LiSn3 (space group F-43m, #216), compare: mixture / RPBE / Eg (RPBE): 0.00 eV
UB6 (space group Pm-3m, #221), compare: mixture / RPBE / Eg (RPBE): 0.00 eV